Crystal & Symmetry & Case & Theory & Remark & Result \\
\hline
tetragonal KNa$_2$O(OH) & I4mm & H self-interstitial (H$_{i}$), growth conditions most conducive to defect formation & r2SCAN with HSE06 band edges & further charges may be stable & formation energy at the VBM for charge state +1 -1.77 eV; formation energy at the VBM for charge state -1 4.51 eV \\
rhombohedral SrLaSbTe & R3m & Sr-site Y (Y$_{Sr}$), growth conditions most conducive to defect formation & r2SCAN+rVV10 with HSE06 band edges & - & formation energy ΔE$_f$ with the Fermi level at the center of the bandgap -0.22 eV \\
rhombohedral ordered ZnSe$_{0.75}$S$_{0.25}$ & R3m & vacancy on the S sublattice (V$_{S}$) & r2SCAN with HSE06 band edges & further charges may be stable & transition level ε(0/2+) measured from the VBM 1.28 eV; transition level ε(0/2+) measured down from the CBM 1.20 eV; transition level ε(2-/0) measured from the VBM 2.27 eV; transition level ε(2-/0) measured down from the CBM 0.20 eV \\
cubic ordered Hg$_{0.75}$Zn$_{0.25}$S & P$\bar{4}$3m & S self-interstitial (S$_{i}$) & r2SCAN+rVV10 with HSE06 band edges & further charges may be stable & transition level ε(2+/4+) measured from the VBM 0.09 eV; transition level ε(2+/4+) measured down from the CBM 0.95 eV; transition level ε(+/2+) measured from the VBM 0.53 eV; transition level ε(+/2+) measured down from the CBM 0.52 eV; transition level ε(0/+) measured from the VBM 0.63 eV; transition level ε(0/+) measured down from the CBM 0.42 eV \\
tetragonal ordered Ge$_{0.5}$Si$_{0.5}$O$_2$ & I$\bar{4}$ & (112) slab, O-terminated, with GeSi beneath, from the bulk band edges & HSE06 & - & electron affinity (EA) 3.00 eV \\
double perovskite Sr$_2$InTaO$_6$ & - & H interstitial defect (H$_{i}$), growth conditions most conducive to defect formation & r2SCAN with HSE06 band edges & - & formation energy at the VBM for charge state +1 -1.78 eV; formation energy at the VBM for charge state -1 6.78 eV \\
monoclinic Ba$_2$Cu(BO$_3$)$_2$ & C2/m & (31$\bar{1}$) slab, O-terminated, with B beneath, from the bulk band edges & HSE06 & - & electron affinity (EA) 2.29 eV \\
monoclinic HfO2 & P21/c & N on O's site next to Ti on Hf's site & HSE06 & - & metastable transition level ε(3+/4+) measured from the VBM 0.68 eV; metastable transition level ε(3+/4+) measured down from the CBM 5.00 eV; metastable transition level ε(+/2+) measured from the VBM 1.92 eV; metastable transition level ε(+/2+) measured down from the CBM 3.77 eV; metastable transition level ε(0/+) measured from the VBM 2.06 eV; metastable transition level ε(0/+) measured down from the CBM 3.63 eV \\